Calculated properties

Q: What does r²SCAN give for MgZn2Se3 [Cc]?
A: The crystallographic density Dx is 4.54 g/cm3, the energy above the lowest-energy combination of other phases is 13 meV per atom and the cohesive energy is 3.09 eV/atom.

Q: What does r²SCAN give for Zn5In2S8 [P2]?
A: The crystallographic density Dx is 4.14 g/cm3, the energy above the lowest-energy combination of other phases is 24 meV per atom and the cohesive energy is 3.27 eV/atom.

Q: What does r²SCAN+U give for GaMoO3 [C2/c]?
A: The crystallographic density Dx is 5.46 g/cm3 and the energy above the lowest-energy combination of other phases is 92 meV per atom.

Q: What does revTPSS give for NiAs-type TiSb [P63/mmc]?
A: The crystallographic density Dx is 6.46 g/cm3 and the DOS at EF is 0.91 per eV per atom.

Task: estimate the r²SCAN result for Cd2Si2AsP3 [C2].
Answer: crystallographic density Dx 4.26 g/cm3, energy above the lowest-energy combination of other phases 3 meV per atom and cohesive energy 3.33 eV/atom

Task: estimate the r²SCAN result for Y5Sc4GaGe3 [Cm].
Answer: crystallographic density Dx 4.81 g/cm3, energy above the lowest-energy combination of other phases 60 meV per atom, cohesive energy 4.60 eV/atom and DOS at EF 0.54 per eV per atom

Q: What does r²SCAN+rVV10 give for LaPdIn5 [P4/mmm]?
A: The crystallographic density Dx is 8.00 g/cm3, the energy above the lowest-energy combination of other phases is -3 meV per atom, the cohesive energy is 3.70 eV/atom and the DOS at EF is 0.41 per eV per atom.

Q: What does r²SCAN give for Th2Tl3 [P4/m]?
A: The crystallographic density Dx is 12.35 g/cm3, the energy above the lowest-energy combination of other phases is 33 meV per atom, the cohesive energy is 3.85 eV/atom and the DOS at EF is 0.66 per eV per atom.

Q: What does r²SCAN+rVV10 give for wolframite-type ScTaO4?
A: The crystallographic density Dx is 6.95 g/cm3, the energy above the lowest-energy combination of other phases is -74 meV per atom and the cohesive energy is 7.52 eV/atom.

Task: estimate the r²SCAN+rVV10 result for Mg2Cd2Te3Se [C2].
Answer: crystallographic density Dx 4.73 g/cm3, energy above the lowest-energy combination of other phases 41 meV per atom and cohesive energy 2.89 eV/atom

Task: estimate the r²SCAN result for Fe12SiB5 [Immm].
Answer: crystallographic density Dx 7.18 g/cm3, energy above the lowest-energy combination of other phases 102 meV per atom, cohesive energy 5.24 eV/atom and DOS at EF 0.60 per eV per atom

Q: What does GGA-PBEsol give for V12AuGa3 [Pmmm]?
A: The crystallographic density Dx is 7.91 g/cm3, the energy above the lowest-energy combination of other phases is -1 meV per atom and the DOS at EF is 1.76 per eV per atom.

Task: estimate the r²SCAN+U result for Cu2MoO4 [I41/amd].
Answer: crystallographic density Dx 4.63 g/cm3 and energy above the lowest-energy combination of other phases 56 meV per atom

Q: What does r²SCAN give for Li2EuSiS4 [I-42m]?
A: The crystallographic density Dx is 3.34 g/cm3, the energy above the lowest-energy combination of other phases is -24 meV per atom and the cohesive energy is 4.28 eV/atom.

Task: estimate the HSE06 result for Nd3BiO4Cl4 [Pmm2].
Answer: crystallographic density Dx 6.26 g/cm3 and energy above the lowest-energy combination of other phases -10 meV per atom

Task: estimate the r²SCAN result for Hf3PbO [Cmcm].
Answer: crystallographic density Dx 13.96 g/cm3, energy above the lowest-energy combination of other phases 201 meV per atom, cohesive energy 6.02 eV/atom and DOS at EF 0.51 per eV per atom

Q: What does r²SCAN give for YRu2SiC [Cmcm]?
A: The crystallographic density Dx is 7.36 g/cm3, the energy above the lowest-energy combination of other phases is -75 meV per atom, the cohesive energy is 6.49 eV/atom and the DOS at EF is 0.45 per eV per atom.

Q: What does r²SCAN+rVV10 give for RbTlCl4 [I41/a]?
A: The crystallographic density Dx is 3.76 g/cm3, the energy above the lowest-energy combination of other phases is 16 meV per atom and the cohesive energy is 2.83 eV/atom.

Task: estimate the r²SCAN result for β-Sr2GeN2.
Answer: crystallographic density Dx 4.87 g/cm3, energy above the lowest-energy combination of other phases 7 meV per atom, cohesive energy 4.21 eV/atom and DOS at EF 0.05 per eV per atom

Q: What does r²SCAN give for Zr6MnZn5 [Immm]?
A: The crystallographic density Dx is 7.15 g/cm3, the energy above the lowest-energy combination of other phases is 39 meV per atom, the cohesive energy is 3.98 eV/atom and the DOS at EF is 0.49 per eV per atom.

Task: estimate the r²SCAN+rVV10 result for Ti2Ge [P-62m].
Answer: crystallographic density Dx 5.78 g/cm3, energy above the lowest-energy combination of other phases -4 meV per atom, cohesive energy 5.32 eV/atom and DOS at EF 0.53 per eV per atom

Task: estimate the r²SCAN+rVV10 result for wurtzite GaAs.
Answer: crystallographic density Dx 5.34 g/cm3, energy above the lowest-energy combination of other phases 12 meV per atom and cohesive energy 3.48 eV/atom
In the lab, GaAs (zincblende, F-43m) shows a density of 5.36 g/cm³ and a cohesive energy of 3.25 eV per atom.

Task: estimate the r²SCAN result for KNa2Sb [Fm-3m].
Answer: crystallographic density Dx 2.99 g/cm3, energy above the lowest-energy combination of other phases -6 meV per atom and cohesive energy 1.98 eV/atom

Task: estimate the GGA-PBEsol result for ZrTiC [Imma].
Answer: crystallographic density Dx 5.59 g/cm3, energy above the lowest-energy combination of other phases 30 meV per atom and DOS at EF 0.35 per eV per atom

Task: estimate the r²SCAN result for Hf2MoPd [P4/mmm].
Answer: crystallographic density Dx 12.86 g/cm3, energy above the lowest-energy combination of other phases -28 meV per atom, cohesive energy 6.07 eV/atom and DOS at EF 0.61 per eV per atom

Q: What does GGA-PBEsol give for Cr2B [Fddd]?
A: The crystallographic density Dx is 6.96 g/cm3, the energy above the lowest-energy combination of other phases is -7 meV per atom and the DOS at EF is 0.93 per eV per atom.
In the lab, it shows a density of 6.53 g/cm³ (orthorhombic, calculated from lattice constants).

Task: estimate the r²SCAN+rVV10 result for CdAsP [Pna21].
Answer: crystallographic density Dx 4.86 g/cm3, energy above the lowest-energy combination of other phases 33 meV per atom and cohesive energy 2.77 eV/atom

Task: estimate the r²SCAN result for Ca3AuSn3 [C2/m].
Answer: crystallographic density Dx 5.79 g/cm3, energy above the lowest-energy combination of other phases 0 meV per atom, cohesive energy 3.55 eV/atom and DOS at EF 0.24 per eV per atom

Q: What does r²SCAN give for SrRhBi [P21/c]?
A: The crystallographic density Dx is 7.99 g/cm3, the energy above the lowest-energy combination of other phases is 46 meV per atom, the cohesive energy is 3.80 eV/atom and the DOS at EF is 0.26 per eV per atom.

Q: What does r²SCAN give for Zr4Ru [I4/m]?
A: The crystallographic density Dx is 7.46 g/cm3, the energy above the lowest-energy combination of other phases is 22 meV per atom, the cohesive energy is 6.07 eV/atom and the DOS at EF is 1.11 per eV per atom.

Q: What does r²SCAN+rVV10 give for Tl3SbS3 [R3m]?
A: The crystallographic density Dx is 7.13 g/cm3, the energy above the lowest-energy combination of other phases is -8 meV per atom and the cohesive energy is 3.15 eV/atom.

Task: estimate the r²SCAN+rVV10 result for Sr4Mo3O10 [I4/mmm].
Answer: crystallographic density Dx 5.92 g/cm3, energy above the lowest-energy combination of other phases -4 meV per atom, cohesive energy 5.94 eV/atom and DOS at EF 0.24 per eV per atom